compound; symmetry; system; method; remark; surface formation energy [J m⁻²]
Ti4AuGa2Al9; #139; (2 1 1) facet; DFT-r2SCAN; -; 1.6
NiCu6Ge; #123; (1 1 3) facet, no spin; DFT-r2SCAN; -; 1.5
Au4HgSb12; #204; (1 0 0) facet; DFT-r2SCAN; -; 0.4
Na2MgGeO4; #7; (1 1 0) facet; DFT-r2SCAN; may be polar; 0.9